Within DFT-r2SCAN, a Hg substitutional on Ga in Sc$_3$NiGa$_2$Al$_3$ (P31m) (1/6 substitution) is found to have an a of 6.661 Å, a c-axis lattice parameter of 4.037 Å, a ⟨d$_{NN}$⟩ (dopant site, 9-fold coordination) of 2.810 Å and a relative change in volume per atom of 1.397 %.
TiW$_2$MoAl$_{12}$ (Pmm2) was studied in DFT-r2SCAN, where its a equals 3.764 Å, its length of lattice vector b equals 8.327 Å and its c-axis lattice parameter equals 7.664 Å.
Within DFT-r2SCAN, a Sn substitutional on Sb (site 3 of 3) in Sr$_2$Pd$_3$CuSb$_4$ (P$\bar{4}$m2) (1/16 substitution) is found to have an a of 4.645 Å, a c-axis lattice parameter of 10.79 Å, a ⟨d$_{NN}$⟩ (dopant site, 5-fold coordination) of 2.677 Å and a relative change in volume per atom of 0.070 %.
SiSn (Cm) was studied in DFT-r2SCAN, where its a equals 7.365 Å, its length of lattice vector b equals 4.254 Å and its c-axis lattice parameter equals 17.50 Å.
Hf$_6$GaP$_2$ (P$\bar{6}$2m) was studied in DFT-r2SCAN, where its a equals 7.148 Å, its c-axis lattice parameter equals 3.755 Å, its density ρ equals 12.02 g/cc, its mean nearest-neighbour (NN) spacing equals 2.720 Å and its minimum nearest-neighbour distance equals 2.628 Å.
A Co substitutional on Mn in MnGaGe (P4/nmm) (1/8 substitution) was studied in DFT-r2SCAN, where its a equals 4.039 Å, its c-axis lattice parameter equals 5.831 Å, its ⟨d$_{NN}$⟩ (dopant site, 12-fold coordination) equals 2.671 Å and its relative change in volume per atom equals -0.948 %.
As substituting for S (site 2 of 4) in RbIn5S8 (C2/m) (12.5% As) was studied in DFT-r2SCAN, where its a equals 19.76 Å, its length of lattice vector b equals 3.862 Å, its c-axis lattice parameter equals 9.382 Å, its ⟨d$_{NN}$⟩ (dopant site, 5-fold coordination) equals 2.975 Å and its relative change in volume per atom equals 4.324 %.
Within DFT-HSE06, HfTiNi$_2$Ge$_2$ (Cm) is found to have an a of 4.033 Å, a c-axis lattice parameter of 19.80 Å, a density ρ of 8.734 g/cc, a mean nearest-neighbour (NN) spacing of 2.425 Å and an average distance from Ge to its 4 nearest neighbors of 2.472 Å.
Within DFT-r2SCAN, MgCd$_2$HgTe$_4$ (Amm2) is found to have an a of 4.632 Å, a length of lattice vector b of 9.234 Å and a c-axis lattice parameter of 13.07 Å.
Within DFT-HSE06, 3R-CuCNS is found to have an a of 3.889 Å and a c-axis lattice parameter of 16.41 Å. In the lab, it shows a = 3.856, c = 16.453 Å (β, 3R, single crystal, X-ray diffraction).
Within DFT-r2SCAN, Zr$_8$Sn (I4/mmm) is found to have an a of 9.732 Å, a c-axis lattice parameter of 4.356 Å, a density ρ of 6.830 g/cc, a mean nearest-neighbour (NN) spacing of 3.152 Å and a minimum nearest-neighbour distance of 3.147 Å.
CdZn$_4$S$_4$Se (I$\bar{4}$m2) was studied in DFT-HSE06, where its a equals 3.931 Å, its c-axis lattice parameter equals 27.98 Å, its density ρ equals 4.464 g/cc, its mean nearest-neighbour (NN) spacing equals 2.389 Å and its minimum nearest-neighbour distance equals 2.362 Å.